First-principles data

the gas-phase reaction cyclo[CH(SiCl3)CHCHCHCH] → cyclo[C(SiCl2)CHCHCHCH] + HCl by PBE0-D3(BJ) => imaginary frequency of the transition state (magnitude) 466 1/cm, carbon-hydrogen distance in the activated complex (bond being broken) 1.855 Å, silicon-chlorine distance in the activated complex (bond being broken) 2.578 Å, Cl-H bond length in the transition state (forming bond) 1.386 Å
gas-phase reaction Zr(N(CH3)2)3Cp → ZrH(N(CH3)2)2Cp + CH3NCH2 by PBE0-D3(BJ) => imaginary frequency of the transition state (magnitude) 158 1/cm, carbon-hydrogen distance in the activated complex (bond being broken) 2.27 Å, zirconium-nitrogen distance in the activated complex (bond being broken) 2.634 Å, Zr-H bond length in the transition state (forming bond) 1.941 Å
the gas-phase reaction MoO2F2 + NH3 → MoO2F(NH2) + HF by PBE0-D3(BJ) => imaginary frequency of the transition state (absolute value) 205 1/cm, internuclear distance of the partially broken N-H bond in the activated complex 1.450 Å, internuclear distance of the partially broken Mo-F bond in the activated complex 2.392 Å, forming F-H bond length in the transition state 1.028 Å, forming Mo-N bond length in the transition state 2.057 Å
gas-phase reaction Ru(EtCp)2 + HF → Ru(EtCp)F + EtCpH by PBE0-D3(BJ) => imaginary frequency of the transition state (absolute value) 973 1/cm, internuclear distance of the partially broken F-H bond in the activated complex 1.177 Å, internuclear distance of the partially broken Ru-C bond in the activated complex 2.921 Å, forming C-H bond length in the transition state 1.346 Å, forming Ru-F bond length in the transition state 2.148 Å
gas-phase reaction Al(iPr)3 + HF → Al(iPr)2F + C3H8 by PBE0-D3(BJ) => imaginary frequency of the transition state (absolute value) 250 1/cm, internuclear distance of the partially broken F-H bond in the activated complex 1.010 Å, internuclear distance of the partially broken Al-C bond in the activated complex 2.069 Å, forming C-H bond length in the transition state 1.700 Å, forming Al-F bond length in the transition state 2.051 Å
gas-phase reaction MoCpMe(CO)3 + H2 → MoHMe(CO)3 + CpH by PBE0-D3(BJ) => imaginary frequency of the transition state (absolute value) 783 1/cm, interatomic distance of the breaking hydrogen-hydrogen bond in the transition structure 1.370 Å, internuclear distance of the partially broken Mo-C bond in the activated complex 2.727 Å, forming C-H bond length in the transition state 1.307 Å, forming Mo-H bond length in the transition state 1.786 Å
gas-phase reaction Sn(acac)2 + H2O → Sn(OH)(acac) + Hacac, acac: acetylacetonato by PBE0-D3(BJ) => imaginary frequency of the transition state (absolute value) 76 1/cm, internuclear distance of the partially broken O-H bond in the activated complex 1.564 Å, internuclear distance of the partially broken Sn-O bond in the activated complex 4.077 Å, forming O-H bond length in the transition state 1.016 Å, forming Sn-O bond length in the transition state 2.078 Å
gas-phase reaction SiH2Cl2 + HF → SiHFCl2 + H2 by PBE0-D3(BJ) => imaginary frequency of the transition state (absolute value) 1087 1/cm, internuclear distance of the partially broken F-H bond in the activated complex 1.198 Å, internuclear distance of the partially broken Si-H bond in the activated complex 1.666 Å, length of the incipient H-H bond at the saddle point 0.981 Å, forming Si-F bond length in the transition state 1.906 Å
gas-phase reaction BH2(OiPr) → BH + iPrOH by PBE0-D3(BJ) => imaginary frequency of the transition state (absolute value) 1244 1/cm, internuclear distance of the partially broken B-H bond in the activated complex 1.568 Å, internuclear distance of the partially broken B-O bond in the activated complex 1.495 Å, forming O-H bond length in the transition state 1.059 Å
the gas-phase reaction NbO(NMe2)3 → Nb(O)H(NMe2)2 + MeN=CH2 by PBE0-D3(BJ) => imaginary frequency of the transition state (absolute value) 156 1/cm, internuclear distance of the partially broken C-H bond in the activated complex 1.886 Å, internuclear distance of the partially broken Nb-N bond in the activated complex 2.421 Å, forming Nb-H bond length in the transition state 1.851 Å
the gas-phase reaction Hf(NHMe)(NMe2)3 → HfH(NMe2)3 + HN=CH2 by PBE0-D3(BJ) => imaginary frequency of the transition state (absolute value) 169 1/cm, internuclear distance of the partially broken C-H bond in the activated complex 2.369 Å, internuclear distance of the partially broken Hf-N bond in the activated complex 2.414 Å, forming Hf-H bond length in the transition state 1.920 Å
gas-phase reaction SiH2(NHtBu)2 + H2O → SiH2(NHtBu)(OH) + tBuNH2 by PBE0-D3(BJ) => imaginary frequency of the transition state (absolute value) 1030 1/cm, internuclear distance of the partially broken O-H bond in the activated complex 1.268 Å, internuclear distance of the partially broken Si-N bond in the activated complex 1.867 Å, forming N-H bond length in the transition state 1.223 Å, forming Si-O bond length in the transition state 2.115 Å
gas-phase reaction SiH2F2 → SiF2 + H2 by PBE0-D3(BJ) => imaginary frequency of the transition state (magnitude) 1530 1/cm, shortest Si-H distance in the transition state (breaking bond) 1.483 Å, longest Si-H distance in the transition state (breaking bond) 1.759 Å, H···H distance in the TS, forming bond 1.24 Å
gas-phase reaction Al(N(CH3)2)2(iPr-amd) → Al(CH3CH(CH3)NC(CH2)NCH(CH3)CH3)(N(CH3)2) + HN(CH3)2, iPr-amd: N,N'-diisopropylacetamidinate by PBE0-D3(BJ) => imaginary frequency of the transition state (magnitude) 1428 1/cm, carbon-hydrogen distance in the activated complex (bond being broken) 1.468 Å, aluminum-nitrogen distance in the activated complex (bond being broken) 1.932 Å, N-H bond length in the transition state (forming bond) 1.385 Å
gas-phase reaction MoI4 + NH3 → MoI3(NH2) + HI by PBE0-D3(BJ) => imaginary frequency of the transition state (absolute value) 572 1/cm, internuclear distance of the partially broken N-H bond in the activated complex 1.409 Å, internuclear distance of the partially broken Mo-I bond in the activated complex 4.473 Å, forming I-H bond length in the transition state 1.802 Å, forming Mo-N bond length in the transition state 1.982 Å
the gas-phase reaction CdMe2 + HF → CdMeF + CH4 by PBE0-D3(BJ) => imaginary frequency of the transition state (absolute value) 1062 1/cm, internuclear distance of the partially broken F-H bond in the activated complex 1.190 Å, internuclear distance of the partially broken Cd-C bond in the activated complex 2.334 Å, forming C-H bond length in the transition state 1.383 Å, forming Cd-F bond length in the transition state 2.272 Å